Calculated properties

- periclase (magnesium oxide), complex of substitutional Ti on the Mg site and a missing Mg atom, charge -1, spin 1/2, about Cs symmetry, nucleus: O with 5 Mg at 2.11 to 2.16 Å and 1 Ti at 2.14 Å, 2.14 Å from the atom with the most spin: r2SCAN on HSE06 geometries (remark: in a test radical the isotropic part was over 25% off the all-electron value) isotropic ¹⁷O hyperfine coupling a 0.45 MHz, axial ¹⁷O hyperfine coupling b (A∥ = a + 2b) -0.79 MHz
- the gas-phase ion-pair formation e⁻ + SbCl2(OtBu) → SbCl2⁻ + OtBu⁺ (rearranged) + e⁻: r2SCAN-D4//ωB97X-D3(BJ) (remark: not checked against measurements; a ground state's spin is unsure) thermochemical threshold energy at 0 K 7.14 eV
- amorphous In-Ga-Zn oxide (In:Ga:Zn = 2:1:3), Ga atom (neighbours O at 1.82, 1.84, 1.86 and 1.89 Å; nearest metal Zn at 2.94 Å), defect-free, quenched sample 3: r2SCAN meta-GGA (remark: not checked against measurements; a learned potential made the glass) initial-state Ga 1s binding-energy shift (relative to its element's mean in the defect-free film) 0.26 eV
- CH3 adsorbed on Mo(110) precovered with 8.9 Cl per nm², 1.12 nm² cell: rev-vdW-DF2 (remark: the layer rearranges into a higher form than its reference, and a lower one may exist) shortest bond from adsorbate C to surface Mo 2.29 Å, shortest bond from adsorbate H to surface Mo 2.09 Å, longest C-H bond length within the adsorbate 1.14 Å